## amorphous In-Ga oxide (In:Ga = 2:1), Ga atom (bonded to 5 O; 2.06 Å from the defect) at an O vacancy holding one H (charge +1; as H on metal; the missing O was bonded to 1 In and 2 Ga; nearest metals Ga at 2.1 Å, Ga at 2.5 Å, In at 3.1 Å, Ga at 3.2 Å and Ga at 3.6 Å)
r2SCAN results
remark: such values missed their lab check; a learned potential made the glass; the sign means little, as η is near 1
quadrupole coupling C_Q of ⁷¹Ga: -9.6 MHz
field-gradient asymmetry η: 0.94

## gaseous P(SiH3)2, name: bis(silyl)phosphorus
ωB97M-V without VV10//ωB97X-D3(BJ) results
dipole moment: 0.40 D

## C (Fd-3m), Cl on C's site, in its lowest form at each charge
HSE06 results
remark: the spin is unsure
lowest principal value of the elastic dipole (positive if it expands the crystal) (charge 0): 29.1 eV
middle principal value of the elastic dipole (positive if it expands the crystal) (charge 0): 30.3 eV
highest principal value of the elastic dipole (positive if it expands the crystal) (charge 0): 43.9 eV

## clean Si(001)-2×1, with one C atom just under the site, reaction AsH3(g) → AsH2* + H* (dissociative adsorption) at the two atoms of one dimer (bare Si and bare Si), 2.36 nm² cell
rev-vdW-DF2//r2SCAN+rVV10 results
remark: r2SCAN+rVV10 missed its lab check on barriers
activation barrier (from the adsorbed state): 0.47 eV
transition-state energy (relative to the separated reactants): -0.23 eV
reverse barrier: 2.22 eV